When a free-standing 2D crystal of ordered InSiTe₀.₅S₂.₅ is calculated with GGA-PBEsol (remark: doubtful: the cell and its end members may not have kept one structure), the energy of mixing from InSiTe3 and InSiS3 as such sheets is 12.09 meV/atom. When a free-standing 2D crystal of ordered InSiTe₂.₅S₀.₅ is calculated with r2SCAN meta-GGA (remark: doubtful: the cell and its end members may not have kept one structure), the energy of mixing from InSiTe3 and InSiS3 as such sheets is 13.17 meV/atom.